With PBEsol, at the ground state's structure, we obtain for strontium yttrium scandium oxide (Sr3YScO6) (space group R-3c) an estimated energy separation from the Ce³⁺ 5d state to the conduction band minimum of 0.74 eV.
Calculations on intermetallic Ni3HgIn2 (space group P6/mmm) with r2SCAN meta-GGA yield a volume of 17.1 A^3/atom.
Calculations on L12 Co3Ta(111) surface (space group Pm-3m) with r2SCAN meta-GGA yield a surface energy σ of 2.60 J m-2.
With HSE06 hybrid DFT, we obtain for stannite Cu2ZnSiTe4 (space group I-42m) a magnetic moment per atom of 0.00 μ_B/atom.
With rev-vdW-DF2, we obtain for TeS2 (space group Pbca) an E_form of 0.12 eV/atom.
Calculations on the (100) surface of lutetium yttrium carbide (Lu2Y2C3) (space group I213) (atoms: as cut) with r²SCAN+rVV10 yield an E_vac − E_VBM (semilocal DFT) of 3.73 eV and a depth of the conduction band minimum below the vacuum level in semilocal DFT of 2.98 eV.
With r2SCAN meta-GGA, we obtain for intermetallic Hf2Ru5Ga2 (space group P-3m1) a volume of 15.1 A^3/atom.
Calculations on GaAlN2 (space group I-42d) with r2SCAN meta-GGA yield an elastic shear modulus of 122 GPa and a Young's modulus E of 304 GPa.
Calculations on intermetallic Y6Pt7Ag(41-50) surface (space group R-3) with r2SCAN meta-GGA yield a surface energy σ of 1.24 J m-2.
Calculations on lanthanum bismuth scandium oxide (LaBi12Sc11O36) (space group P1) with r2SCAN meta-GGA yield a volume of 13.9 A^3/atom.
Calculations on LaO6SbSrZn (space group Pc) with r2SCAN meta-GGA yield a mass per unit volume of 6.60 g cm⁻³, a formation energy ΔEcp relative to the most competing phases of -2 meV atom⁻¹ and a crystal binding energy relative to isolated atoms of 5.24 eV/atom.
With r²SCAN+U, we obtain for cadmium tin sulfide (CdSn4S8) (space group F-43m) an elastic shear modulus of 12 GPa and a Young's modulus E of 33 GPa.